Formula; Symmetry; Case; Theory; Remark; Result
rhombohedral MgGeN2; R3m; (11-20)-oriented surface, 4.8 Å thick film; LDA; -; electron affinity 4.73 eV
tetragonal InTlClBr; P4mm; -; r²SCAN; doubtful: the step to a band edge, which was taken from another method's bands, may not hold here; calculated band gap 2.03 eV
antifluorite PtK2Cl6; Fm-3m; (111)-oriented surface, 17.3 Å thick film; HSE06@PBE; -; ionization potential 7.83 eV
orthorhombic NbTaHfC3; Imm2; (010)-oriented surface, 9.0 Å thick film; rev-vdW-DF2; -; work function 3.84 eV